{"formula": "B4Mo3O12Pb", "sg": "C2", "xc": "r2SCAN+U", "net magnetic moment μ [μB per atom]": 0.0}
{"formula": "BaCl4Li2", "sg": "I-42d", "xc": "r2SCAN+rVV10", "abs(CQ) for Ba [MHz]": 30.8, "max. NQR freq. (Ba) [MHz]": 15.4, "zz component of the Cl electric-field-gradient tensor in its principal axis system [×10²¹ V/m²]": 3.78, "asymmetry parameter of the electric field gradient at Cl": 0.71, "abs(CQ) for Cl [MHz]": 7.46, "max. NQR freq. (Cl) [MHz]": 4.03}
{"formula": "F6KRb2Sb", "sg": "R3", "xc": "r2SCAN meta-GGA", "energy offset between the first and second valence bands [eV]": 2.29}
{"formula": "C5Sc7", "sg": "C2/m", "xc": "r2SCAN meta-GGA", "elastic stiffness C46 [GPa]": 15.3}
{"formula": "delafossite copper indium oxide", "xc": "r2SCAN meta-GGA", "mh* (ab plane) [mₑ]": 2.0, "m*h,∥c [mₑ]": 11}
{"formula": "La3Ga2Al4", "sg": "C2/m", "xc": "r2SCAN meta-GGA", "remark": "metallic, and in good metals electrons carry most of the heat", "B/G": 1.28, "longitudinal speed of sound [km s⁻¹]": 5.28, "transverse elastic wave velocity vt [km s⁻¹]": 3.27, "mean sound velocity vm [km s⁻¹]": 3.60, "Debye temperature (ΘD) [K]": 367, "amorphous limit of the lattice thermal conductivity [W/m-K]": 0.77}
{"formula": "ordered Mg0.5Zn0.5Al3", "sg": "Amm2", "xc": "r2SCAN meta-GGA", "450 nm reflectance [%]": 88, "550 nm reflectance [%]": 86, "633 nm reflectance [%]": 83, "650 nm reflectance [%]": 83}
{"formula": "Cr4Cu3Te8", "sg": "Imm2", "xc": "HSE06 hybrid DFT", "calculated electronic band gap [eV]": 0.0}
{"formula": "Ba3Pd4Zn2", "sg": "C2/m", "xc": "r2SCAN meta-GGA", "ΔEf [eV per atom]": -0.6}
{"formula": "Ga3MnSc2", "sg": "P63/mmc", "xc": "r2SCAN + spin-orbit coupling", "MCA constant [MJ/m³]": 0.17, "anisotropy energy E_ani [meV per magnetic atom]": 0.11, "anisotropy field [T]": 1.7, "dimensionless magnetic hardness (κ)": 1.87, "theoretical maximum energy product [kJ/m³]": 12, "spin part of the magnetisation [T]": 0.24}
{"formula": "Ba2NNbO3", "sg": "Immm", "xc": "r2SCAN meta-GGA", "hole eff. mass (b direction) [mₑ]": 0.15, "hole effective mass along the a axis [mₑ]": 0.98}
{"formula": "MgNi6As4", "sg": "P-6m2", "xc": "r2SCAN meta-GGA", "450 nm reflectance [%]": 44, "550 nm reflectance [%]": 44, "633 nm reflectance [%]": 49, "650 nm reflectance [%]": 49}
{"formula": "Ga4GeSb2Se", "sg": "I-42m", "xc": "r2SCAN+rVV10 shifted to the HSE06 gap", "static index of refraction (electronic only)": 3.62, "optical permittivity ε_opt": 13.1, "n at 589 nm": 4.43, "long-wavelength birefringence": 0.055, "Δn at 589 nm": 0.354, "E_onset (direct absorption, α = 1/μm) [eV]": 0.80}
{"formula": "ScAm3O6", "sg": "R-3", "xc": "r2SCAN meta-GGA", "occupation n_3d per Sc atom": 1.2, "occupied Sc 3d band center relative to the valence band maximum [eV]": -4.53, "occupation n_6d per Am atom": 1.2, "occupied Am 6d band center relative to the valence band maximum [eV]": -4.55, "occupation n_5f per Am atom": 6.2, "occupied Am 5f band center relative to the valence band maximum [eV]": -0.90}
{"formula": "GeK2MgTe4", "sg": "I-42m", "xc": "r2SCAN+rVV10", "average QTAIM charge of K [e]": 0.79, "average QTAIM charge of Mg [e]": 1.60, "average QTAIM charge of Ge [e]": 0.45, "average QTAIM charge of Te [e]": -0.91}
{"formula": "K2NiO2", "sg": "I4/mmm", "xc": "r2SCAN+U", "m*_DOS (electrons) [mₑ]": 22, "NC (300 K) [per cm³]": 2.6e+21, "ΔE to next CB (same spin) [eV]": 0.00, "hole eff. mass [mₑ]": 2.6, "DOS effective mass m*_DOS (holes) [mₑ]": 5.0, "NV (300 K) [per cm³]": 2.8e+20}
{"formula": "Cs2H2Te", "sg": "C2/c", "xc": "r2SCAN+rVV10 shifted to the HSE06 gap", "refractive index n for 589 nm light polarised at 21° to the c axis": 2.02, "refractive index along the b axis at 589 nm": 2.05, "refractive index for 589 nm light polarised at an angle of 41° to the a-axis": 2.05}
{"formula": "Au6Pd", "sg": "R-3m", "xc": "r2SCAN meta-GGA", "real part of the dielectric function at 633 nm": -11, "imaginary part of the dielectric constant at a wavelength of 633 nm": 11}
{"formula": "Al6Ca10Ge9", "sg": "R-3m", "xc": "r2SCAN meta-GGA", "elastic stiffness C11 [GPa]": 110, "elastic stiffness C12 [GPa]": 31.1, "elastic stiffness C13 [GPa]": 22.1, "elastic stiffness C33 [GPa]": 105, "elastic stiffness C44 [GPa]": 38.8, "elastic stiffness C14 [GPa]": -2.0}
{"formula": "CoPSc2", "sg": "Amm2", "xc": "r2SCAN meta-GGA", "average QTAIM charge of Sc [e]": 1.53, "average QTAIM charge of Co [e]": -1.32, "average QTAIM charge of P [e]": -1.73}
{"formula": "BiF6LiZn", "sg": "P-31c", "xc": "r2SCAN meta-GGA", "electron eff. mass (ab plane) [mₑ]": 0.73, "electron effective mass me* along the c direction [mₑ]": 0.84}
{"formula": "Na8BaSr3", "sg": "P3m1", "xc": "r2SCAN meta-GGA", "density of states at the Fermi energy [per eV per atom]": 0.72}
{"formula": "C32H30N6O6V2", "sg": "P-1", "xc": "r2SCAN + spin-orbit coupling", "band gap Eg including spin-orbit coupling (r2SCAN) [eV]": 2.10}
{"formula": "CuNaTe2Tl2", "sg": "Ibam", "xc": "r2SCAN+rVV10", "average Bader volume per Na atom [Å³]": 9.4, "average Bader volume per Tl atom [Å³]": 33.6, "average Bader volume per Cu atom [Å³]": 15.3, "average Bader volume per Te atom [Å³]": 40.2}
{"formula": "Ir2NiPt2Rh4", "sg": "C2/m", "xc": "r2SCAN meta-GGA", "resistivity–mean free path product along the worst axis [×10⁻¹⁶ Ω m²]": 13.0}
{"formula": "GaHfMgZn", "sg": "Pmmm", "xc": "r2SCAN meta-GGA", "absorption cross section per unit volume of a small sphere in water from 400 to 700 nm [μm²/μm³]": 13, "absorption cross section per unit volume of a small sphere in water from 700 to 1350 nm [μm²/μm³]": 5.8}
{"formula": "zirconium triselenide", "sg": "Cmcm", "xc": "r2SCAN+rVV10", "energy above the hull (EAH) [meV per atom]": 6, "cohesive energy per atom [eV per atom]": 4.76, "ρ [g/cm3]": 5.57}
{"formula": "Ho2PbPd2", "sg": "P4/mbm", "xc": "r2SCAN meta-GGA", "resistivity–mean free path product along the worst axis [×10⁻¹⁶ Ω m²]": 19.0}
{"formula": "In4Y5", "sg": "P63/mcm", "xc": "r2SCAN meta-GGA", "G-modulus [GPa]": 34.2, "tensile modulus [GPa]": 85.9, "Poisson's ratio": 0.26, "ρ [g/cm3]": 6.01, "bulk modulus [GPa]": 57.9, "universal anisotropy index A^U": 0.09}
{"formula": "C8H8N2O2", "sg": "P-1", "xc": "r2SCAN+rVV10", "H–N nearest-neighbor distance [Å]": 1.02, "C–H nearest-neighbor distance [Å]": 1.08, "C–O nearest-neighbor distance [Å]": 1.26, "C–N nearest-neighbor distance [Å]": 1.32, "shortest C–C bond length [Å]": 1.38}
{"formula": "BaGa2Pt3", "sg": "P6/mmm", "xc": "r2SCAN meta-GGA", "CIELAB lightness L*": 84, "a* coordinate in CIELAB color space": 0.00, "CIELAB b*": 6, "C*": 6}
{"formula": "ZnGa2Al4", "sg": "R-3m", "xc": "r2SCAN meta-GGA", "450 nm reflectance [%]": 91, "550 nm reflectance [%]": 91, "633 nm reflectance [%]": 90, "650 nm reflectance [%]": 90}